r2SCAN run on cubic silicon (Si) (No. 227), stretched along [100] with all other stress components relaxed to a constant 2 GPa hydrostatic tension, stress and strain in excess of their hydrostatic values finished: length of the most stretched Si–Si bond at 12.5% tensile strain = 2.442 Å, length of the most stretched Si–Si bond at 15% tensile strain = 2.461 Å, length of the most stretched Si–Si bond at 17.5% tensile strain = 2.480 Å, length of the most stretched Si–Si bond at 20% tensile strain = 2.501 Å, length of the most stretched Si–Si bond at 22.5% tensile strain = 2.522 Å, length of the most stretched Si–Si bond at 25% tensile strain = 2.542 Å
r2SCAN run on CoSi2 (Fm-3m), fluorite-type structure, in uniaxial strain normal to (111), lateral lattice held finished: length of the most stretched Si–Si bond at 11.2% tensile strain = 2.936 Å, length of the most stretched Si–Si bond at 12% tensile strain = 2.963 Å, length of the most stretched Si–Si bond at 15% tensile strain = 3.031 Å, length of the most stretched Si–Si bond at 18% tensile strain = 3.095 Å, length of the most stretched Si–Si bond at 21% tensile strain = 3.158 Å, length of the most stretched Si–Si bond at 24% tensile strain = 3.215 Å
r2SCAN run on tetragonal tungsten disilicide (WSi2) (No. 139), C11b lattice, tensile axis [100], 4 GPa isotropic pressure maintained, all other σij relaxed, σ and ε taken from the pressurized state (remark: past the first instability in r2SCAN) finished: length of the most stretched Si–Si bond at 15% tensile strain = 2.735 Å, length of the most stretched Si–Si bond at 16.2% tensile strain = 2.744 Å, length of the most stretched Si–Si bond at 17.5% tensile strain = 2.752 Å
r2SCAN run on tetragonal molybdenum disilicide (MoSi2) (No. 139), C11b lattice, tensile axis [100], 4 GPa isotropic pressure maintained, all other σij relaxed, σ and ε taken from the pressurized state finished: length of the most stretched Si–Si bond at 0% tensile strain = 2.610 Å, length of the most stretched Si–Si bond at 1% tensile strain = 2.617 Å, length of the most stretched Si–Si bond at 2.5% tensile strain = 2.628 Å, length of the most stretched Si–Si bond at 5% tensile strain = 2.647 Å, length of the most stretched Si–Si bond at 7.5% tensile strain = 2.667 Å, length of the most stretched Si–Si bond at 10% tensile strain = 2.688 Å
r2SCAN run on orthorhombic titanium disilicide (TiSi2) (No. 70), C54 structure, axes b < a < c, in compression along [010], other stresses relaxed finished: Si–Si distance for the most elongated neighbor pair under 0% compressive strain = 2.678 Å, Si–Si distance for the most elongated neighbor pair under 0.8% compressive strain = 2.677 Å, Si–Si distance for the most elongated neighbor pair under 2% compressive strain = 2.675 Å, Si–Si distance for the most elongated neighbor pair under 4% compressive strain = 2.677 Å, Si–Si distance for the most elongated neighbor pair under 6% compressive strain = 2.685 Å, Si–Si distance for the most elongated neighbor pair under 8% compressive strain = 2.706 Å